First-principles data

CsLaSe2 (space group R-3m) was studied in r2SCAN, where its lattice constant a equals 4.485 Å, its lattice constant c equals 25.13 Å, its density equals 4.891 g/cm³ and its mean distance to the nearest neighbour equals 3.198 Å.

Mg5CdSe6 (space group Cm) was studied in r2SCAN, where its highest zone-centre vibration of the computed cell equals 303.1 cm⁻¹ and its energy of mixing from CdSe and MgSe in the F-43m structure equals 0.508 meV/atom.

ordered Mg0.25Cd0.75O (space group Cmmm) was studied in HSE06, where its theoretical band gap equals 1.34 eV.

Within r²SCAN+rVV10, ordered Ge0.5Si0.5C (space group R3m) (under an applied pressure of 5 GPa) is found to have a theoretical smallest direct gap of 2.279 eV.

Within PBEsol, MgScPt (space group Cmcm) ((001)-plane biaxial strain: -4.5%, cell clamped out of plane) is found to have a density of states within about 0.2 eV of the Fermi level of 0.605 states/eV per atom, an energy relative to the unstrained cell of 66.28 meV/atom and a mean in-plane stress, positive in tension of -14.32 GPa.

Within r²SCAN+D3(BJ), K6F4BrCl (space group C2/m) is found to have a mean electronic relative permittivity of 2.107 and a long-wavelength refractive index (mean over directions) of 1.452.

Within r²SCAN+rVV10, Mn2AsPSe8 (space group P-1) is found to have a mean distance from P to its 6 nearest neighbours of 2.483 Å.

Within r2SCAN, TiGe3C4 (space group P3m1) (remark: without LO-TO splitting) is found to have a highest zone-center phonon of 770 cm-1.